| Formula | Space group | System | Theory | Result |
|---|---|---|---|---|
| BiFrBr6 | R-3 | (11-20) plane strained biaxially by +1.5% | PET-MAD-S 1.6 (machine-learned potential) | ΔE vs. the undeformed cell 0.570 meV atom⁻¹; average of the two in-plane principal stresses (tension taken as positive) 0.106 GPa |
| YKS2 | R-3m | (11-20) plane strained biaxially by -1% | DFT-r2SCAN | ΔE vs. the undeformed cell 1.659 meV atom⁻¹; average of the two in-plane principal stresses (tension taken as positive) -1.039 GPa |
| In3N2P | P3m1 | under uniaxial strain of +1% in the [11-20] direction | SevenNet-0 (machine-learned potential) | ΔE vs. the undeformed cell 0.470 meV atom⁻¹; uniaxial tensile stress (negative in compression) 0.798 GPa |
| CdI2-type hafnium disulfide | - | shear strain of +3% between the [1-100] and [11-20] directions | PET-OMAD-S+D3(BJ) (machine-learned potential) | ΔE vs. the undeformed cell 3.250 meV atom⁻¹; σ_shear 1.726 GPa |
| RhTiAs | F-43m | uniaxially strained by +2% along [111], zero transverse strain | DFT-PBEsol | ΔE vs. the undeformed cell 5.337 meV atom⁻¹; uniaxial tensile stress (negative in compression) 5.172 GPa |
| zinc-blende BeS | F-43m | +2% uniaxial strain along [001], other dimensions held | DFT-r2SCAN | ΔE vs. the undeformed cell 2.792 meV atom⁻¹; uniaxial tensile stress (negative in compression) 3.209 GPa |
| CdAg2GeSeTe3 | Cm | under uniaxial strain of +2% in the [100] direction | Hartree-Fock | ΔE vs. the undeformed cell 1.858 meV atom⁻¹; uniaxial tensile stress (negative in compression) 0.834 GPa |
| TiZr3O8 | P-43m | (001) plane strained biaxially by -1.6% | AM05 | ΔE vs. the undeformed cell 8.063 meV atom⁻¹; average of the two in-plane principal stresses (tension taken as positive) -7.303 GPa |
| 3R-tungsten disulfide | R3m | shear strain of +3.6% between the [11-20] and [1-100] directions | r2SCAN+D3(BJ) | ΔE vs. the undeformed cell 7.190 meV atom⁻¹; σ_shear 3.558 GPa |
| Al3GaAs3Sb | Cm | -1.5% biaxial strain in (100), no Poisson relaxation | GFN1-xTB (tight binding) | ΔE vs. the undeformed cell 4.976 meV atom⁻¹; average of the two in-plane principal stresses (tension taken as positive) -2.392 GPa |
| GaAs (gallium arsenide) | P4_2/mnm | +3.6% biaxial strain in (001), no Poisson relaxation | GFN1-xTB (tight binding) | ΔE vs. the undeformed cell 22.00 meV atom⁻¹; average of the two in-plane principal stresses (tension taken as positive) 3.589 GPa |
| zinc-blende ZnS | F-43m | -1% uniaxial strain along [001] | DFT-r2SCAN | ΔE vs. the undeformed cell 0.359 meV atom⁻¹; uniaxial tensile stress (negative in compression) -0.580 GPa |
| LaScPt2Zn | I-4m2 | +3% biaxial strain in the (001) plane | PET-OMAD-S (machine-learned potential) | ΔE vs. the undeformed cell 12.89 meV atom⁻¹; average of the two in-plane principal stresses (tension taken as positive) 3.240 GPa |
| wurtzite ZnTe | P63mc | +3% biaxial strain in the (11-20) plane, other dimensions held | bond-order (force field) | ΔE vs. the undeformed cell 17.80 meV atom⁻¹; average of the two in-plane principal stresses (tension taken as positive) 3.128 GPa |
| Al3CoTa2 | R-3m | under uniaxial strain of +0.5% in the [11-20] direction | SevenNet-l3i5 (machine-learned potential) | ΔE vs. the undeformed cell 0.216 meV atom⁻¹; uniaxial tensile stress (negative in compression) 0.906 GPa |
| AlIn4Sb5 | I-4m2 | shear strain of +1.5% between the [110] and [001] directions | AM05 | ΔE vs. the undeformed cell 0.652 meV atom⁻¹; σ_shear 0.418 GPa |